Crystal  Symmetry  System  Theory  Calculated band gap [eV]
In2NAs  Pm, no. 6  -  GGA-PBEsol  0.0
Ag6GeCrS8  Pm, no. 6  ε_biax = +2% in the (010) plane  HSE  0.7